Simulation summary

With rigid-ion Morse (force field), we obtain for Ba2SrTi3O9 (P3m1) (+1.5% biaxial strain in the (001) plane, other dimensions held) (remark: doubtful) a strain energy per atom of 6.901 meV per atom and a mean in-plane normal stress in the tension-positive convention of 5.705 GPa. With DFT-PBEsol, we obtain for Al4AsP3 (P-43m) (+1.5% biaxial strain in the (111) plane, other dimensions held) a strain energy per atom of 5.749 meV per atom and a mean in-plane normal stress in the tension-positive convention of 2.875 GPa. Calculations on InGaAs2 (P3m1) (+1.5% biaxial strain in the (11-20) plane) with DFT-PBEsol yield a strain energy per atom of 4.028 meV per atom and a mean in-plane normal stress in the tension-positive convention of 1.795 GPa. With PET-OMat-S (machine-learned potential), we obtain for L11 NiCu (-1.5% [0001] uniaxial strain) a strain energy per atom of 2.261 meV per atom and a uniaxial tensile stress (negative in compression) of -4.364 GPa. Calculations on Ag4CuAl5 (P-6m2) (-0.75% [0001] uniaxial strain) with DFT-PBEsol (remark: doubtful) yield a strain energy per atom of 0.579 meV per atom. Calculations on IrCo (Pm) ((010) plane strained biaxially by -3%) with PET-OMat-S (machine-learned potential) yield a strain energy per atom of 36.43 meV per atom and a mean in-plane normal stress in the tension-positive convention of -16.11 GPa. With DFT-PBE, we obtain for Sc3InN4 (R-3m) (under uniaxial strain of +1.5% in the [1-100] direction, other dimensions fixed) a strain energy per atom of 2.937 meV per atom and a uniaxial tensile stress (negative in compression) of 5.504 GPa. With MACE-MPA-0 (machine-learned potential), we obtain for FeCoGa2 (P4/mmm) (-3.6% uniaxial strain along [110]) a strain energy per atom of 7.175 meV per atom and a uniaxial tensile stress (negative in compression) of -4.568 GPa. With MACE-MPA-0 (machine-learned potential), we obtain for MnFeTe2 (P-3m1) ((0001) plane strained biaxially by +0.5%) a strain energy per atom of 0.252 meV per atom and a mean in-plane normal stress in the tension-positive convention of 0.391 GPa. With DFT (r2SCAN), we obtain for Ba3HfTi2O9 (Pmm2) (+0.8% [010] uniaxial strain) a strain energy per atom of 0.608 meV per atom and a uniaxial tensile stress (negative in compression) of 1.986 GPa. With PET-OMAD-S (machine-learned potential), we obtain for SiGe (P63mc) (-4.5% biaxial strain in the (11-20) plane) a strain energy per atom of 41.43 meV per atom and a mean in-plane normal stress in the tension-positive convention of -6.740 GPa. Calculations on TaZn2 (Fd-3m) (-0.5% uniaxial strain along [111]) with LDA (VWN) (remark: doubtful: it includes the strain energy of another functional's geometry) yield a strain energy per atom of -2.402 meV per atom. Calculations on SnO2 (I4/m) (+0.8% [001] uniaxial strain) with DFT-PBE yield a strain energy per atom of 0.647 meV per atom and a uniaxial tensile stress (negative in compression) of 1.761 GPa. Calculations on fluorite-type PtAl2 (Fm-3m) (+2% biaxial strain in the (001) plane, other dimensions held) with MEAM (force field) yield a strain energy per atom of 9.761 meV per atom and a mean in-plane normal stress in the tension-positive convention of 4.245 GPa. Calculations on Hf2ZrNbO8 (P-4m2) (-1.5% [110] uniaxial strain) with DFT-PBE yield a strain energy per atom of 3.131 meV per atom and a uniaxial tensile stress (negative in compression) of -5.783 GPa. With PET-OMat-S (machine-learned potential), we obtain for W3GaN (Pm-3m) (under uniaxial strain of -3.6% in the [001] direction, other dimensions fixed) a strain energy per atom of 33.70 meV per atom and a uniaxial tensile stress (negative in compression) of -22.23 GPa. Calculations on CsK2 (P63/mmc) (-1% biaxial strain in the (0001) plane) with DFT (LDA) (remark: doubtful) yield a strain energy per atom of 0.957 meV per atom. With DFT (r2SCAN), we obtain for GeSi3 (P2/m) (-0.8% biaxial strain in the (100) plane) a strain energy per atom of 1.898 meV per atom and a mean in-plane normal stress in the tension-positive convention of -1.836 GPa. Calculations on wurtzite GaAs ((0001) plane strained biaxially by +2.4%) with DFT-PBE yield a strain energy per atom of 11.88 meV per atom and a mean in-plane normal stress in the tension-positive convention of 3.138 GPa. Calculations on Al5P4As (I-4) (-1.2% [001] uniaxial strain) with PBE+D3(BJ) yield a strain energy per atom of 0.753 meV per atom and a uniaxial tensile stress (negative in compression) of -0.950 GPa. Calculations on CdCl2 (R-3m) (+1.5% (0001) biaxial strain, out-of-plane dimension fixed) with PET-OMat-S+D3(BJ) (machine-learned potential) yield a strain energy per atom of 2.528 meV per atom and a mean in-plane normal stress in the tension-positive convention of 1.035 GPa. With PBE+D3(BJ), we obtain for MgZnO2 (P3m1) (+2.4% (0001) biaxial strain, out-of-plane dimension fixed) a strain energy per atom of 12.08 meV per atom and a mean in-plane normal stress in the tension-positive convention of 6.618 GPa. Calculations on a free-standing 2D crystal of Ta4SeTe (uniaxial strain εyy = +0.75%, y in-plane and ⊥ shortest lattice vector) with PET-OMAD-S (machine-learned potential) yield a strain energy per atom of 0.566 meV per atom and an in-plane uniaxial stress (+ tensile, − compressive) of 1.250 N/m. With PET-MAD-S 1.6 (machine-learned potential), we obtain for GeSnO4 (P21/c) ((001) plane strained biaxially by -0.8%) a strain energy per atom of 1.586 meV per atom and a mean in-plane normal stress in the tension-positive convention of -3.035 GPa. With DFT-PBE, we obtain for Ge3Si (R-3m) ((0001) plane strained biaxially by +0.5%) a strain energy per atom of 0.629 meV per atom and a mean in-plane normal stress in the tension-positive convention of 0.840 GPa. With DFT-PBEsol, we obtain for SnSi9C2 (Cm) (-1% [010] uniaxial strain) (remark: doubtful) a strain energy per atom of 0.807 meV per atom. Calculations on Ge4SSeTe2 (Pm) (-1% biaxial strain in the (001) plane) with DFT (LDA) yield a strain energy per atom of 1.531 meV per atom and a mean in-plane normal stress in the tension-positive convention of -1.016 GPa. Calculations on Nb2VN3 (Cm) (+1% [001] uniaxial strain) with CHGNet 0.3.0 (machine-learned potential) yield a strain energy per atom of 0.449 meV per atom and a uniaxial tensile stress (negative in compression) of 1.321 GPa. With PET-OMAD-S (machine-learned potential), we obtain for 2H-ZnS (-0.5% [0001] uniaxial strain) a strain energy per atom of 0.195 meV per atom and a uniaxial tensile stress (negative in compression) of -0.639 GPa. Calculations on FeCoNi2 (Pmm2) (+2.4% (010) biaxial strain, out-of-plane dimension fixed) with PET-OMat-S (machine-learned potential) yield a strain energy per atom of 15.08 meV per atom and a mean in-plane normal stress in the tension-positive convention of 8.809 GPa. With BLYP, we obtain for Cu2O (Pn-3m) (-1.5% biaxial strain in the (001) plane) a strain energy per atom of 1.165 meV per atom and a mean in-plane normal stress in the tension-positive convention of -0.874 GPa. Calculations on L10 CoPd ((001) plane strained biaxially by -1%) with MEAM (force field) yield a strain energy per atom of 4.680 meV per atom and a mean in-plane normal stress in the tension-positive convention of -5.794 GPa.